Computed values

Compound	Space group	Theory	Minimum optical phonon frequency ω<sub>min</sub> at the Γ point (imaginary modes negative) [cm^-1]
trigonal HfRuI<sub>6</sub>	P-31m, #162	rev-vdW-DF2	-48.42